DFT results

compound & symmetry & system & theory & result & experiment \\
\hline
AuCuO & Cmme & on the lattice of AgCuO & PBE+D3 & largest normal-mode wavenumber at the simulation cell's Brillouin-zone center 617.4 cm⁻¹ & - \\
antimony & - & nanosheet & DFT (LDA) & largest normal-mode wavenumber at the simulation cell's Brillouin-zone center 170.9 cm⁻¹ & - \\
MgO & - & sheet & PET-OMAD-S (machine-learned potential) & largest normal-mode wavenumber at the simulation cell's Brillouin-zone center 641.3 cm⁻¹ & - \\
monoclinic Li$_2$TaNbO$_6$ (lithium tantalum niobium oxide) & C2/c, monoclinic & - & MACE-MPA-0 (machine-learned potential) & largest normal-mode wavenumber at the simulation cell's Brillouin-zone center 726.0 cm⁻¹; ΔE relative to the C2 configuration 0.000 meV/atom & - \\
MnSe & R-3m & at 4 GPa & PET-OMat-S (machine-learned potential) & largest normal-mode wavenumber at the simulation cell's Brillouin-zone center 185.9 cm⁻¹ & - \\
MgMnTe2 & P-4m2 & +2.4% uniaxial strain along [001], other dimensions held & DFT-PBE & largest normal-mode wavenumber at the simulation cell's Brillouin-zone center 245.7 cm⁻¹; maximum site-projected spin moment 4.205 Bohr magnetons; E$_{strain}$ 2.654 meV/atom; uniaxial normal stress (compression negative) 1.080 GPa & - \\
rhombohedral sodium tantalate & R3c, rhombohedral & - & DFT-PBEsol & largest normal-mode wavenumber at the simulation cell's Brillouin-zone center 938.5 cm⁻¹ & - \\
orthorhombic MgHgTe$_2$ (magnesium mercury telluride) & Imma, orthorhombic & - & PET-MAD-S 1.6 (machine-learned potential) & largest normal-mode wavenumber at the simulation cell's Brillouin-zone center 228.3 cm⁻¹; ΔE relative to the P4/mmm configuration 20.87 meV/atom & - \\
MnS & R-3m & -2.25% biaxial strain in the (0001) plane & PET-OMat-S (machine-learned potential) & largest normal-mode wavenumber at the simulation cell's Brillouin-zone center 282.0 cm⁻¹ & - \\
tetragonal iron & I4/mmm, tetragonal & (001) plane strained biaxially by +1.6% & MACE-MPA-0 (machine-learned potential) & largest normal-mode wavenumber at the simulation cell's Brillouin-zone center 113.3 cm⁻¹ & - \\
monoclinic GeSc$_2$Se$_2$Te$_2$ & C2, monoclinic & C2 ordered phase & PET-OMAD-S (machine-learned potential) & largest normal-mode wavenumber at the simulation cell's Brillouin-zone center 266.5 cm⁻¹; ΔE relative to the Imm2 configuration -2.244 meV/atom & - \\
Sr2ZrRuO6 & P4/mcc & - & MACE-MPA-0 (machine-learned potential) & largest normal-mode wavenumber at the simulation cell's Brillouin-zone center 791.7 cm⁻¹; ΔE relative to the I4/m configuration 17.92 meV/atom & - \\
cubic perovskite potassium nickel trifluoride & Pm-3m, cubic & (001) plane strained biaxially by +1.5% & DFT-r2SCAN & largest normal-mode wavenumber at the simulation cell's Brillouin-zone center 521.6 cm⁻¹; maximum site-projected spin moment 1.681 Bohr magnetons; E$_{strain}$ 3.284 meV/atom; mean in-plane stress σ$_∥$ (positive = tensile) 2.649 GPa & unstrained KNiF3 (perovskite, Pm-3m): ordered moment 1.9 μB (for Ni, neutron diffraction) \\
PbRuS4 & Cmmm & - & MACE-MPA-0 (machine-learned potential) & largest normal-mode wavenumber at the simulation cell's Brillouin-zone center 340.1 cm⁻¹ & - \\
Sr6SiGeO2 & Pmma & Pmma order with 67% unlike pairs & MACE-MPA-0 (machine-learned potential) & largest normal-mode wavenumber at the simulation cell's Brillouin-zone center 319.7 cm⁻¹; ΔE relative to the Imm2 configuration 0.400 meV/atom & - \\
monoclinic YSc$_2$AlN$_4$ (yttrium scandium aluminum nitride) & C2, monoclinic & - & PET-OMat-S (machine-learned potential) & largest normal-mode wavenumber at the simulation cell's Brillouin-zone center 665.5 cm⁻¹; ΔE relative to the Pmm2 configuration -35.84 meV/atom & - \\